crystal & case & method & remark & result \\
\hline
FeCo(110) [Pm-3m] on Si3N4(10-10) [P31c] & - & r2SCAN+rVV10 with HSE06 band edges & this method failed a lab check: a barrier's change between two metals on one substrate & electron barrier 4.24 eV; hole barrier 1.90 eV \\
interface between HfRh and ZnTe(001) & - & r2SCAN with HSE06 band edges & this method failed its lab check & electron barrier 0.70 eV; hole barrier 1.26 eV \\
interface between Ni3Ge and H-terminated diamond(110) & - & r2SCAN with HSE06 band edges & this method failed its lab check & electron barrier 4.88 eV; hole barrier 0.41 eV \\
PtSi(001) contact to Si(001) with sulfur substituted for silicon at the interface & 0.84 x 10^14 cm^-2 & HSE06 hybrid DFT & another sort of site lies lower; an idealized interface; the same calculation in r2SCAN failed its lab check & electron barrier 0.59 eV; hole barrier 0.56 eV \\
rock salt-type SrO(001)/Ag(001) interface & - & r2SCAN+rVV10 with HSE06 band edges & - & electron barrier 2.35 eV \\
CoSi2(110) [Fm-3m] on Ca3SiO(001) [Pnma] & - & r2SCAN+rVV10 with HSE06 band edges & this method failed a lab check: a barrier's change between two metals on one substrate & electron barrier 0.57 eV; hole barrier -0.02 eV \\
interface between PdSn and ZnO(0001) & - & r2SCAN with HSE06 band edges & this method failed its lab check & electron barrier -0.16 eV; hole barrier 2.66 eV \\
ReO3 on GaN(0001) & - & r2SCAN with HSE06 band edges & this method failed its lab check & electron barrier 0.28 eV; hole barrier 2.88 eV \\
CoPt(001) [P4/mmm] on ZnTe(100) [F-43m] & - & r2SCAN+rVV10 with HSE06 band edges & this method failed a lab check: a barrier's change between two metals on one substrate & electron barrier 1.66 eV; hole barrier 0.38 eV \\
interface between TiN and ZnSe(001) & - & r2SCAN with HSE06 band edges & this method failed a lab check: a barrier's change between two contacts on one III–V crystal; this method failed a lab check: a barrier's change between two nitrides or other such compounds on Si or Ge & electron barrier 1.02 eV; hole barrier 1.27 eV \\
interface between IrSi and Si(110), with C segregated at the interface & - & r2SCAN with HSE06 band edges & this method failed its lab check & electron barrier 0.65 eV; hole barrier 0.47 eV \\
interface between V3Si and ZnTe(110) & - & r2SCAN with HSE06 band edges & this method failed a lab check: a barrier's change between two contacts on one III–V crystal; this method failed a lab check: a barrier's change between two nitrides or other such compounds on Si or Ge & electron barrier 0.93 eV; hole barrier 1.03 eV \\